* NiRuMo6 in Pm-3, -3% uniaxial strain along [001]: PBEsol atomic volume 14.4 A^3/atom
* CoZn in P-6m2, +1.5% biaxial strain in the (0001) plane: CHGNet 0.3.0 (machine-learned potential) atomic volume 12.6 A^3/atom